When a vacant Si site near the interface of SiO2 on 4H-SiC(1-100) (in 4H-SiC, d = 3.8 Å from interface 2, site CN = 4 (C)) is calculated with HSE (remark: one site in one model; the defect moves or rebonds away from this site; this method missed its lab check), the vertical (+1 → 0) level relative to the valence band maximum of 4H-SiC is 2.39 eV, the energy gained by relaxing the defect in charge state 0 from the geometry of charge state +1 is 0.49 eV, the vertical (0 → +1) level relative to the valence band maximum of 4H-SiC is 1.39 eV, the energy gained by relaxing the defect in charge state +1 from the geometry of charge state 0 is 0.50 eV and the 1D configuration coordinate offset ΔQ, charge states +1/0 is 1.6 amu^½ Å.